DFT results

Compound; System; Theory; Remark; Reaction energy at infinite separation of the adsorbed species [eV]
reaction Cu(acac)2* → Cu(CH3C(O)CHC(CH2)O)(acac)* + H* on Al-terminated θ-CuAl2(001); acac: acetylacetonate; r²SCAN+rVV10//rev-vdW-DF2; "this method puts whole depositions too far uphill; the surface itself rearranges; a bond is so stretched that an adsorbate may be little more than its pieces"; -0.35
the reaction CH3OH* → CH2OH* + H* on Ir(211) precovered with 1.6 (MeCp) per nm²; 1.82 nm² cell; rev-vdW-DF2; not checked against measurements; -0.67
CH3CH(CH2)CH3 group transfer from adsorbed Al(CH3CH(CH2)CH3)(CH2CHCH2) to the Al-terminated Ni2Al3(10-11) surface leaving adsorbed Al(CH2CHCH2); -; optB88-vdW//rev-vdW-DF2; this method puts whole depositions too far uphill; -0.22
the reaction AlH3Br* → AlH3* + Br* on Al-terminated D023-ZrAl3(110); -; rev-vdW-DF2; this method puts whole depositions too far uphill; -0.35